First-principles data

With r2SCAN+rVV10, we obtain for the etch step (*Si)SiI3 + HF(g) + H2O(g) → *SiH + H2O(g) + SiI3F(g) (HF breaking the last Si-Si back bond, with H2O as the proton's relay) on (111) surface of silicon with every outermost atom terminated by a single hydrogen atom (lateral cell size: 1.15 nm²) an interatomic distance between the newly bonded Si and H atoms in the product of 1.50 Å.